Q: What does DFT-PBEsol give for Sc2TaNbO8 [C222]?
A: The E$_{f}$ is -3.22 eV/atom.

Q: What does DFT-PBEsol give for InAl$_{2}$B$_{3}$Sb$_{5}$As [P1]?
A: The E$_{f}$ is 0.28 eV/atom.

Q: What does DFT-PBE give for Os$_{8}$Sc$_{3}$Lu [P3m1]?
A: The E$_{f}$ is -0.36 eV/atom.

Q: What does MACE-MPA-0 (machine-learned potential) give for L21 SnFeRu$_{2}$?
A: The E$_{f}$ is 0.00 eV/atom.